Simulation summary

r²SCAN predicts that CoRu3GeSi3 (R3, no. 146) has a magnetization M of 0.1 Bohr magnetons per atom. r²SCAN predicts that bromine on the iron site (BrFe) (site 2 of 2) in orthorhombic FeSi2 (on 1 of 16 sublattice sites) has a net spin magnetisation per cell of 1 μ_B and a maximum site-projected spin moment of 0.483 μ_B. HSE06+D3(BJ) predicts that an atomically thin sheet of BiSbSe3 (Pmn2_1, no. 31) (2L) has a VBM depth below vacuum of 5.5 eV. GGA-PBEsol predicts that nickel on the platinum site (NiPt) in Y3Pt2AuZn3 (P31m, no. 157) (on 1 of 6 sublattice sites) has a substitutional energy of 1.6 eV. HSE gives Ba2UMnO6 (Fm-3m, no. 225) (remark: doubtful) a theoretical widest gap in the density of states around EF of 1.765 eV. r²SCAN gives Cu2NiAlTe4 (I-42m) an average DOS within approximately ±0.4 eV of the Fermi level of 0.674 states/eV per atom and an E_mix (ref. Cu3AlTe4 and Ni3AlTe4, both I-42m) of 6.791 meV/atom. mTASK predicts that the neutral magnesium vacancy (VMg) in MgTi2Sn (P4/mmm, no. 123) (32-atom supercell) has an average DOS within approximately ±0.4 eV of the Fermi level of 0.732 states/eV per atom. rVV10 predicts that cerium on the molybdenum site (CeMo) in 2H-MoS2 (on 1 of 8 sublattice sites) has an a-axis lattice constant of 3.304 Å, a lattice constant c of 12.30 Å, an avg. dopant–NN distance (6 neighbors) of 2.643 Å and a ΔV_atom/V_atom of 4.595 %. r²SCAN predicts that the (010) facet of Y2ScIn3Se6 (C2/m, no. 12) (12.0 Å thin film) has a surface energy of 0.6 J/m2. HSE predicts that indium on the strontium site (InSr) in SrAl4O7 (C2/c, no. 15) (on 1 of 4 sublattice sites) has a theoretical HOMO-LUMO gap of 1.152 eV, a net spin magnetisation per cell of 1 μ_B and a maximum site-projected spin moment of 0.334 μ_B. HISS gives the (110) facet of HfSeTe (F-43m, no. 216) (11.0 Å thin film) (remark: doubtful: it includes the strain energy of another functional's geometry) a surface energy of 0.4 J/m2. MACE-MPA-0 (machine-learned potential) predicts that the (10-10) surface of BaPdGe2 (R-3m) (12.4 Å film) has a surface energy of 0.7 J/m2. HSE gives the (010) surface of Pb3SnSSe3 (Cm) (8.5 Å film) a VBM depth below vacuum of 4.9 eV. optB88-vdW predicts that the (100) facet of Zr2InAl (I4/mmm, no. 139) (6.5 Å thin film) has an average DOS within approximately ±0.2 eV of the Fermi level of 1.037 states/eV per atom. PET-MAD-S 1.6 (machine-learned potential) gives Zr5BN4 (I4/m) a cell volume per atom of 13 Å³/atom. r²SCAN gives a neutral Cd vacancy (site 1 of 2) in Cd4SnSe5 (C2/m) (30-atom cell) an average displacement of first-nearest-neighbor atoms away from the defect site of 0.116 Å and a largest displacement magnitude among host-lattice atoms of 0.150 Å. PET-OMat-S (machine-learned potential) predicts that the (11-20) facet of PtNiAgAl3 (P3m1, no. 156) (7.2 Å thin film) has a surface energy of 1.1 J/m2. HSE predicts that the (11-20) surface of Sc6ReO12 (R-3) (9.2 Å film) has a magnetization M of 0.1 Bohr magnetons per atom. GGA-PBEsol gives Zr2Co3Si4 (Cmce, no. 64) a cell volume per atom of 13 Å³/atom. HSE gives a neutral Ge-on-Sn antisite (3-fold site) in SnGe3S2Se2 (Cm) (32-atom cell) a theoretical widest gap in the density of states around EF of 1.434 eV and a theoretical HOMO-LUMO gap of 1.434 eV. r²SCAN gives a film with its surfaces parallel to the (100) planes of CuNiO2 (thickness: approx. 7 Å, indexing: ordered cell, substitution: Na for outermost Cu) a workfunction of 4.7 eV. r2SCAN+D3(BJ)-ATM gives Bi substituting for Nb in Ca5NbN4F2 (Amm2) (1 in 4) a substitutional energy of 5.2 eV. r²SCAN gives indium on the vanadium site (In_V) in a sheet of HfZrVS6 (on 1 of 4 sublattice sites) a theoretical HOMO-LUMO gap of 0.075 eV. DFT-LDA predicts that selenium on the sulfur site (SeS) (site 1 of 2) in TaS2H (R3m, no. 160) (on 1 of 14 sublattice sites) (remark: doubtful: it includes the strain energy of another functional's geometry) has a substitutional energy of 0.5 eV.